BN (F-43m), Be on B's site next to Be on B's site, charge -1, spin 1/2, about C2v symmetry, nucleus: B with 4 N at 1.49 to 1.58 Å, 1.49 Å from the atom with the most spin, mean of 2 alike / PBEsol on HSE06 geometries / isotropic component of the boron-11 hyperfine interaction -8.49 MHz / ¹¹B anisotropic hyperfine constant b (A∥ = a + 2b) 1.04 MHz / nuclear quadrupole coupling constant of ¹¹B -0.72 MHz / atomic spin population (Voronoi partitioning) 0.000 electrons